First-principles data

Formula	Space group	Theory	Mean distance from the Pd site to its 13 nearest neighbours [Å]
Pd2GeSi	P21	DFT-LDA	2.829